Computed values

MACE-MPA-0 (machine-learned potential) predicts that FeAl5 (Pmma) has an enthalpy of formation of -0.17 eV atom⁻¹.
PET-OMat-S+D3(BJ) (machine-learned potential) gives In7GaS8 (Cm) an enthalpy of formation of -0.61 eV atom⁻¹.
vdW-DF2 gives Pt3AgCu8 (C2/m) (remark: doubtful: it includes the strain energy of another functional's geometry) an enthalpy of formation of 0.01 eV atom⁻¹.
GGA-PBEsol gives HgZn2SSe2 (Imm2) an enthalpy of formation of -0.53 eV atom⁻¹.
MACE-MPA-0 (machine-learned potential) predicts that Pt2Au (I4/mmm) has an enthalpy of formation of 0.05 eV atom⁻¹.
rVV10 gives Ge5Se6 (C2/m) (remark: doubtful: it includes the strain energy of another functional's geometry) an enthalpy of formation of -0.16 eV atom⁻¹.
DFT-LDA predicts that InGa4BAs6 (Pm) has an enthalpy of formation of -0.14 eV atom⁻¹.
AM05 gives NaCu4S4 (P-3m1) (remark: doubtful: it includes the strain energy of another functional's geometry) an enthalpy of formation of -0.33 eV atom⁻¹.
PET-OMAD-S (machine-learned potential) predicts that BaCaCdPAs (Cmc21) has an enthalpy of formation of -0.97 eV atom⁻¹.
GGA-PBEsol gives WMo3P6Sb2 (Cm) an enthalpy of formation of -0.38 eV atom⁻¹.
BLYP predicts that ordered Mg0.5Zn1.5MnSe3 (P-62m) (remark: doubtful: it includes the strain energy of another functional's geometry) has an enthalpy of formation of -0.69 eV atom⁻¹.
rVV10 predicts that InBi2Te4 (R-3m) has an enthalpy of formation of -0.23 eV atom⁻¹.
GGA-PBEsol gives Sc5SiSe2S2 (C2/m) an enthalpy of formation of -1.66 eV atom⁻¹.
r²SCAN predicts that barium platinate (C2/m) has an enthalpy of formation of -1.74 eV atom⁻¹.
r²SCAN+rVV10 predicts that Y8FeGa2 (C2/m) has an enthalpy of formation of -0.19 eV atom⁻¹.
rVV10 predicts that Sb6S4Te5 (C2/m) has an enthalpy of formation of -0.18 eV atom⁻¹.